Simulation summary

When Mg3Al2N4 [C2/c] (uniaxial [100] strain of +2.4%) is calculated with PET-OMAD-S (machine-learned potential), the atomic volume is 10.9 A^3/atom.

We ran PBE+D3(BJ) on ordered Al2S1.5Se1.5 [P2/m] (uniaxial [100] strain of -1.5%) and found that its atomic volume is 19.6 A^3/atom.